{"formula": "4H-silicon carbide", "case": "arsenic substituting for silicon complexed with interstitial fluorine, 4H phase, q = 0, Si lattice site with 4 Si–C distances of 1.88–1.89 Å", "xc": "r2SCAN meta-GGA", "remark": "such values missed their lab check", "initial-state C 1s BE shift vs. pristine bulk (one atom, 3.0 Å from defect center) [eV]": 0.91, "initial-state Si 2p BE shift vs. pristine bulk (one atom, 3.1 Å from defect center) [eV]": 0.12, "initial-state C 1s core-level binding-energy shift relative to the perfect crystal, averaged over 2 atoms 3.3 Å from the defect center [eV]": -0.46, "initial-state Si 2p BE shift vs. pristine bulk (one atom, 4.0 Å from defect center) [eV]": 0.16, "initial-state Si 2p BE shift vs. pristine bulk (one atom, 4.6 Å from defect center) [eV]": -0.25}